Calculated properties

Q: What does rev-vdW-DF2//r2SCAN+rVV10 give for the removal of one surface atom as Ir(g) on bare Ir(100) following oxygen adsorption, 20.4 × 10¹⁴ cm⁻² O added (1.18 nm² cell) (remark: not checked against measurements; a rebuilt layer, which a real surface needn't reach; an upper bound; r2SCAN+rVV10's magnetism here may be an artefact; this coverage is unstable against its neighbours, or a lower structure was missed)?
A: The removal energy of the most easily removed site found, with surface species providing any ligands is 7.57 eV.